Simulation summary

Q: What does r2SCAN on r2SCAN+rVV10 geometries give for a surface Mo atom (bonded to 2 O and 10 Mo, and to C of the adsorbate; 1.2 Å below the adsorbate-free surface's top heavy atom) beside intact adsorbed CO on Mo(110) with half a monolayer of O adsorbed at three-fold hollows in a (2×1) pattern (areal coverage of 0.89 per square nanometer)?
A: The initial-state Bader charge of Mo (no core hole) is 0.69 e and the Bader atomic charge q(Mo) in the core-hole final state, hole charge counted is 0.22 e.